Formula, Space group, Case, Method, Remark, Result
BaHfAsPO8, "Cm, #8", -, r2SCAN meta-GGA, -, energy of mixing from BaHfP2O8 and BaHfAs2O8 in the C2/m structure 4.275 meV/atom
Hf5PtZn4, P4/mmm, -, HSE06 hybrid DFT, -, density of states within about 0.2 eV of the Fermi level 0.429 states/eV per atom
Co3Ni intermetallic, "I4/mmm, #139", "(100) slab, 3.5 Å thick film", r2SCAN meta-GGA, -, density of states within about 0.2 eV of the Fermi level 0.796 states/eV per atom; largest spin moment on one atom 2.022 μB
Y2Ir3NiAl4 intermetallic, "P-4m2, #115", -, r2SCAN meta-GGA, -, lattice constant a 4.089 Å; lattice constant c 10.42 Å
PdAu5In2 intermetallic, "Pbam, #55", "neutral gold vacancy (site 2 of 3), 32-atom host supercell", HSE06 hybrid DFT, -, density of states within about 0.4 eV of the Fermi level 0.286 states/eV per atom
UO2Br, -, sheet, r2SCAN meta-GGA, -, electron affinity 5.76 eV
ZrOTe, "P4/nmm, #129", -, DFT (PBEsol), -, hole mass (harmonic mean over directions) 0.405 m_e
ordered In0.75Al0.25As0.5Sb0.5, "Amm2, #38", "neutral antimony vacancy, 32-atom host supercell", r2SCAN+D3(BJ)-ATM, -, calculated gap between filled and empty levels 0.000 eV
BaMgGa3 intermetallic, "I-4m2, #119", "(100) slab, 13.5 Å thick film", PET-OMAD-S (machine-learned potential), -, surface energy 0.69 J/m²
Li5NBr2, "Immm, #71", "(010) slab, 9.0 Å thick film", DFT (PBEsol), -, surface energy 0.41 J/m²
Hf2CSe MAX phase, -, -, PET-MAD-S 1.6 (machine-learned potential), -, elastic constant C44 134.5 GPa; Poisson's ratio (Hill average) 0.190; longitudinal speed of sound in a polycrystal 5.169 km/s; transverse speed of sound in a polycrystal 3.199 km/s; elastic Debye temperature 418.8 K
ordered GeSe0.75Te0.25, "P21/m, #11", "ultrathin sheet, 1 ML", DFT-LDA, doubtful: it relaxed to a cell whose proportions differ from the given one's by over 8%, calculated band gap 0.76 eV
potassium hexafluorophosphate, "R-3, #148", "(11-20) slab, 14.6 Å thick film", HSE06 hybrid DFT, -, calculated band gap 9.61 eV
scandium silver oxide ScAg11O18, "P1, #1", -, r2SCAN0, -, calculated widest gap near the Fermi level 2.539 eV; calculated gap between filled and empty levels 2.539 eV
tungsten cobalt germanide WCoGe, "P-62m, #189", -, HSE06 hybrid DFT, -, magnetic moment 0.51 μB per atom
Ti2Ga5, P4/mbm, "(100) surface, 18.1 Å film", v2-sregTM, -, density of states within about 0.2 eV of the Fermi level 0.736 states/eV per atom
Ru2RhAl3, P4/mmm, "(110) surface, 6.3 Å film", HSE06 hybrid DFT, -, density of states within about 0.2 eV of the Fermi level 0.326 states/eV per atom
Sr2Au4AgGa3 intermetallic, "C222, #21", -, r2SCAN meta-GGA, -, lattice constant a 6.367 Å; lattice constant b 6.369 Å; lattice constant c 10.78 Å
ordered Sc0.25Ga0.5Al0.25N, "Amm2, #38", "phosphorus at the nitrogen position (next to 1 Al, 2 Ga and 1 Sc), substitution level 1/16", r2SCAN meta-GGA, -, substitution energy 2.53 eV
RuRh6Pd, P4/mmm, "neutral Rh vacancy (next to 2 Pd, 8 Rh and 2 Ru), 32-atom cell", DFT (PBEsol), -, density of states within about 0.4 eV of the Fermi level 1.253 states/eV per atom
TaMo2CN2, "P-6m2, #187", -, DFT (PBEsol), -, bulk modulus 372 GPa
Na2BaSiSe4, "I-42m, #121", "neutral selenium-on-silicon antisite defect, 32-atom host supercell", GW (G0W0 from PBE), -, calculated widest gap near the Fermi level 2.129 eV; calculated gap between filled and empty levels 2.129 eV
MgAg2Cu intermetallic, "Fm-3m, #225", "(110) slab, 6.7 Å thick film", r2SCAN meta-GGA, -, calculated band gap 0.00 eV
TiVCrMn intermetallic, "F-43m, #216", "(110) slab, 4.1 Å thick film", r2SCAN meta-GGA, -, calculated band gap 0.00 eV
ZrBi, P4/nmm, "(100) surface, 11.9 Å film", DFT (PBEsol), -, surface energy 1.32 J/m²
calcium nickel germanide CaNi4Ge6, "I-42m, #121", "(001) slab, 4.4 Å thick film", HSE06 hybrid DFT, doubtful: it includes the strain energy of another functional's geometry, surface energy 1.06 J/m²
Ti2RhCuAl8, P4/mmm, -, DFT (PBEsol), -, density of states within about 0.4 eV of the Fermi level 0.551 states/eV per atom
Sc3Co2Zn intermetallic, "P4/mmm, #123", "(101) slab, 8.9 Å thick film", mBEEF, -, density of states within about 0.2 eV of the Fermi level 0.870 states/eV per atom
K2IrBr6, Fm-3m, "(111) surface, 17.6 Å film", DFT-LDA, doubtful: it includes the strain energy of another functional's geometry, surface energy 0.16 J/m²
scandium rhodium arsenide ScRhAs, "Pnma, #62", "(001) slab, 3.7 Å thick film", DFT (PBEsol), -, surface energy 1.66 J/m²
sodium ruthenium bismuth oxide NaRuBi2O6, "P21/c, #14", "(001) slab, 16.0 Å thick film", HSE06 hybrid DFT, not the ground state, largest spin moment on one atom 1.798 μB
AgAu3Sn intermetallic, "C2/c, #15", "(110) slab, 9.1 Å thick film", HSE06 hybrid DFT, doubtful: it includes the strain energy of another functional's geometry, surface energy 0.62 J/m²